First-principles data

According to hybrid DFT (HSE06), the Sn(C)-Al(C) associate in diamond (carbon) (charge 0, spin 1/2, about Cs symmetry, nucleus: C with 3 C at 1.47 to 1.53 Å and 1 Al at 1.81 Å, 2.21 Å from the atom with the most spin) has an isotropic ¹³C hyperfine coupling a of 122 MHz, an axial ¹³C hyperfine coupling b (A∥ = a + 2b) of 42.7 MHz, a net spin on the atom (in its Voronoi cell) of 0.335 electrons, a net s spin on the atom (in its PAW sphere) of 0.024 electrons and a net p spin on the atom (in its PAW sphere) of 0.228 electrons.
According to PBEsol on HSE06 geometries, the Ti(Si)-Ga(Si) associate in 4H-silicon carbide (4H polytype, charge 0, spin 1/2, on the hexagonal site of Si and the quasi-cubic site of Si, about Cs symmetry, nucleus: C with 3 Si at 1.85 to 1.88 Å and 1 Ga at 2.02 Å, with the most spin, mean of 2 alike) (remark: probably depends on the cell's size) has an isotropic ¹³C hyperfine coupling a of 6.78 MHz, an axial ¹³C hyperfine coupling b (A∥ = a + 2b) of 10.3 MHz and a net spin on the atom (in its Voronoi cell) of 0.103 electrons.